Q: What does HSE give for a carbon-for-oxygen substitution adjacent to a lanthanum-for-aluminum substitution in alpha-Al$_2$O$_3$ (charge -1, spin 1/2, about C1 symmetry, nucleus: O with 3 Al at 1.80 to 1.93 Å and 1 La at 2.19 Å, 4.26 Å from the atom with the most spin)?
A: The a$_{iso}$(¹⁷O) is -7.87 MHz, the ¹⁷O dipolar hyperfine coupling T (A∥ = a$_{iso}$ + 2T) is -2.49 MHz, the ¹⁷O NQCC is 3.59 MHz, the asymmetry parameter η is 0.63, the net spin within the atom's Voronoi cell is 0.014 electrons and the s-projected spin magnetization within the atom's PAW sphere is 0.001 electrons.

Task: estimate the r2SCAN+rVV10 result for Pbcn-Hf$_{0.5}$Zr$_{0.5}$O$_2$ containing 3.12 at.% Al (cation basis) and 1.56 at.% H (anion basis) (zero pressure, one Zr$_{16}$Hf$_{15}$AlO$_{63}$H SQS).
Answer: effective coordination number around Al 5.0, mean Al bond length 1.900 Å, effective coordination number around Hf 5.8, mean Hf bond length 2.080 Å, effective coordination number around Zr 5.8 and mean Zr bond length 2.094 Å

Task: estimate the G0W0@ωB97X-D3(BJ)//ωB97X-D3(BJ) result for gaseous TiCp(OH) (name: (cyclopentadienyl)(hydroxo)titanium) (remark: not checked against measurements).
Answer: IE of occupied level 1, numbered from the top with degenerate levels merged 6.1 eV, IE of occupied level 2, numbered from the top with degenerate levels merged 7.1 eV, IE of occupied level 3, numbered from the top with degenerate levels merged 9.1 eV, IE of occupied level 4, numbered from the top with degenerate levels merged 11.1 eV, IE of occupied level 5, numbered from the top with degenerate levels merged 13.2 eV and IE of occupied level 6, numbered from the top with degenerate levels merged 13.4 eV

Task: estimate the ωB97M-V/SMD//B3LYP-D4 result for the aqueous reaction In(OH)$_2$(H$_2$O)-OSi(OH)$_3$ + H$_3$PO$_4$ (In–O cleavage, In silicate cluster model) (3 extra explicit H2O, [etchant] = 1 M, incoming ligand coordinates to the metal first) (remark: this method missed its lab check; includes the metal's uptake of water; the metal may hold too few waters; forms with a further bridge, which can be much lower, were left out).
Answer: E$_{el}$(product complex) − E$_{el}$(separated reactants) -162.5 kJ/mol

Q: What does HISS give for Si dangling bond with three Si back-bonds in the presence of added NH$_2$, near the Si$_2$N$_2$O/Si(001) interface (in the silicon, 1.0 Å away from interface 2) (remark: one site in one model; the site was built around H, so may be tight; a lower structure may be missing; the passivant also bonds to other atoms; its depth differs with its charge; not checked against measurements)?
A: The energy of the passivation reaction with N$_2$ and H$_2$ molecules as atom reservoirs, Fermi level at the mid-gap of Si, exothermic < 0 is -1.80 eV and the passivation energy with NH$_3$, releasing 1/2 H$_2$ (negative if exothermic, Fermi level at Si midgap) is -0.58 eV.

Q: What does GGA-PBEsol give for the solute Pd on the (110) surface of Mo (space group Im-3m) (unreconstructed, with the step along [1-11], on the vicinal (5 4 -1) surface with terraces 11.5 Å wide, one Pd per 8.1 Å of step, with Pd attached to the step as an adatom) (remark: converged only to about 0.04 eV)?
A: The work function change relative to the clean surface is 0.02 eV.

Task: estimate the HSE result for a platinum substitutional adjacent to sodium in an interstitial position in diamond cubic Si (space group Fd-3m) (charge 0, spin 1/2, about C1 symmetry, nucleus: Si with 1 Pt at 2.33 Å and 3 Si at 2.33 to 2.38 Å, 2.33 Å from the atom with the most spin) (remark: the ground state is unsure).
Answer: net spin within the atom's Voronoi cell 0.150 electrons, s-projected spin magnetization within the atom's PAW sphere 0.008 electrons, PAW-sphere p spin population of the atom 0.052 electrons and atomic d spin population ρ$_d$ (PAW sphere) 0.002 electrons

Q: What does r²SCAN give for Sc on Hf's site next to Si on Hf's site in HfZrO4 (space group Pc) (polar orthorhombic phase, Hf and Zr in alternate (001) planes, charge -1, atom: Si with 4 O at 1.65 to 1.69 Å, part of the defect)?
A: The QTAIM atomic charge of Si in the ground state is 3.15 e.

Q: What does LAK on r2SCAN geometries give for an O atom (bonded to 3 In and 1 Zn; 2.27 Å from the defect) at an O vacancy holding one H (charge -1; as H on metal; the missing O was bonded to 3 In and 1 Zn; nearest metals In at 1.9 Å, In at 2.1 Å, In at 2.6 Å, Zn at 2.7 Å and In at 2.9 Å) in a-In-Zn-O (cation ratio In:Zn = 2:1) (remark: such values missed their lab check; a learned potential made the glass; it may ionize in a larger cell; metals trap two of the electrons, and in HSE06 such forms are almost never as stable as charge +1)?
A: The NQCC C_Q for ¹⁷O is -3.80 MHz.

Task: estimate the r²SCAN result for t-phase ZrO$_2$ (space group P42/nmc) with 3.12 cation% La and 3.12 cation% V (zero pressure, one Zr$_{30}$LaVO$_{64}$ SQS) (remark: the same calculation in r2SCAN+rVV10 missed its lab check).
Answer: ⟨ε^S⟩, static relative permittivity 47.2, smallest eigenvalue of the static ε$_r$ tensor at zero strain change 20.4, intermediate principal static dielectric constant at constant strain 59.1 and highest principal static relative permittivity at constant strain 62.0

Task: estimate the rev-vdW-DF2 result for a HfSe$_2$-supported ZrSSe layer (S-Zr-Se bottom to top) in the registry halfway between AbC AbC and AbC BcA (bottom-up stacking notation, uppercase anions, strained into a commensurate 1×1 cell) (remark: not checked against measurements; sensitive to the choice of valence shells).
Answer: relative energy with respect to AbC AbC stacking 29.27 meV per unit cell and d$_{int}$ (distance between the layers' facing atomic planes) 3.130 Å

Task: estimate the HSE06 ΔSCF on r2SCAN+rVV10 geometries result for an N atom (bonded to 2 C and Hf) of intact adsorbed Hf(NMe2)4 on AlN(10-10) with coadsorbed NH$_2$ and H, one on each first-layer Al and N atom, respectively (coverage 1.08 × 10¹⁴ cm⁻²) (remark: not checked against measurements).
Answer: core-level shift (CLS) of N 1s referenced to the N atom with 2 C and one Hf as nearest neighbors in an isolated Hf(NMe2)4 molecule -1.75 eV